## CrOF (Pmmn, No. 59)
r2SCAN+rVV10 results
calculated energy gap: 2.0 eV